Calculations on tetragonal TaV$_{3}$Cr$_{2}$Co$_{2}$ (I4mm) with PET-OMat-S (machine-learned potential) yield a bulk elastic modulus of 201 GPa. With r²SCAN+rVV10, we obtain for the (001) surface of orthorhombic YNiO$_{3}$ perovskite (t$_{film}$ = 10.3 Å) (remark: doubtful: it includes the strain energy of another functional's geometry) a surface energy of 1.81 J m⁻². With PBEsol, we obtain for FeCuPt3Pd4 (Fmm2) a net spin moment of 0.51 Bohr magnetons per atom. With PBEsol, we obtain for orthorhombic Ag$_{2}$Cu$_{3}$NiSn$_{2}$ (Pmm2) an electronic DOS in a window of about ±0.4 eV centered on the Fermi energy of 0.360 states/eV per atom. With PBEsol, we obtain for the (001) surface of orthorhombic Sc$_{3}$Si (Pnma) (t$_{film}$ = 8.4 Å) an electronic DOS in a window of about ±0.2 eV centered on the Fermi energy of 1.437 states/eV per atom. Calculations on the (110) surface of cubic MgLaAgIn (F-43m) (t$_{film}$ = 5.1 Å) with r2SCAN yield a mean NN distance of 2.952 Å, a slab thickness between the outermost nuclei of 3.033 Å and a shortest interatomic distance of 2.874 Å. With r2SCAN, we obtain for a neutral potassium interstitial (K$_{\mathrm{i}}$) in trigonal KRuTeO$_{6}$ (P312) (27-atom supercell) (remark: not the ground state) a calculated largest eigenvalue gap in the neighborhood of the Fermi level of 1.282 eV and a calculated occupied-unoccupied gap of 0.050 eV. Calculations on tetragonal Au$_{4}$Cu (I4/mmm) with r2SCAN yield an electronic DOS in a window of about ±0.2 eV centered on the Fermi energy of 0.261 states/eV per atom. Calculations on the (10-10) surface of Al (R-3m) (10.7 Å film) with r2SCAN yield a vacuum work function of 4.21 eV. Experimentally, Al (Fm-3m) has a work function of 4.25 eV (approximate value). Calculations on hexagonal Sr$_{6}$ZnBi$_{2}$ (P-62m) with r2SCAN yield an E$_{form}$ of -0.64 eV per atom. Calculations on Ru substituting for Zn in Ba2ZnO3 (C2/c) (1 in 4) with HSE06 yield a calculated largest eigenvalue gap in the neighborhood of the Fermi level of 1.930 eV and a calculated occupied-unoccupied gap of 1.930 eV. With PBEsol, we obtain for monoclinic In$_{2}$AlGa$_{5}$P$_{6}$Sb$_{2}$ (Cm) a volume of 23.5 A^3/atom. Calculations on the (10-10) surface of rhombohedral CaPd$_{4}$Ga$_{2}$Al (R-3m) (t$_{film}$ = 5.0 Å) with PET-MAD-S 1.6 (machine-learned potential) yield a surface energy of 1.16 J m⁻². Calculations on UBiTe (P4/nmm) with HSE06 (remark: doubtful: it includes the strain energy of another functional's geometry) yield an E$_{form}$ of -1.01 eV per atom. With optB88-vdW, we obtain for tetragonal MnPdP (P4/nmm) a calculated VBM–CBM gap of 0.00 eV. With PBEsol, we obtain for the (010) surface of orthorhombic Sc$_{2}$In$_{2}$GaN$_{5}$ (Immm) (t$_{film}$ = 9.1 Å) an E$_{vac}$ − E$_{CBM}$ of 3.46 eV. With r2SCAN, we obtain for the (10-10) surface of hexagonal Ta$_{2}$PdAl$_{3}$ (P6$_{3}$/mmc) (t$_{film}$ = 13.4 Å) a surface energy of 2.27 J m⁻². With r²SCAN+SOC, we obtain for a zirconium dopant on a tungsten site (ZrW) in tetragonal TaW$_{2}$Mo$_{5}$ (I4/mmm) (1/8 substitution) (remark: doubtful: it includes the strain energy of another functional's geometry) a ΔE$_{sub}$ of 0.04 eV. Calculations on tetragonal La$_{8}$As$_{4}$SbP$_{3}$ (I4/mmm) with r2SCAN yield a volumetric mass density of 5.679 g/cc, a mean NN distance of 3.067 Å, an a-axis length of 8.761 Å, a lattice constant c of 12.39 Å, an average distance from Sb to its 6 nearest neighbors of 3.177 Å and an average distance from P to its 6 nearest neighbors of 3.071 Å. Calculations on monoclinic Cd$_{8}$Se$_{3}$STe$_{4}$ (Pm) with LDA (remark: doubtful: it includes the strain energy of another functional's geometry) yield an E$_{form}$ of -0.41 eV per atom. Calculations on tetragonal BiSbOS$_{2}$ (P4/nmm) with r²SCAN+D3(BJ) yield an a-axis length of 3.890 Å and a lattice constant c of 13.70 Å. Calculations on Pb substituting for Sn (site 3 of 5) in Sn7GeO8 (P4mm) (1 in 14) with r²SCAN+rVV10 yield a ΔE$_{sub}$ of 0.22 eV. Calculations on neutral fluorine in an interstitial position (F$_{\mathrm{i}}$) in trigonal Sn$_{3}$Ge$_{12}$Si (P3m1) (48-atom supercell) with r2SCAN (remark: doubtful) yield a total spin moment per cell of 0.335 μB and a max. atomic spin moment m$_{s}$ of 0.030 μB. Calculations on a silver dopant on a titanium site (AgTi) in C54-TiSi$_{2}$ (1/12 substitution) with HSE06 yield an electronic DOS in a window of about ±0.4 eV centered on the Fermi energy of 0.273 states/eV per atom.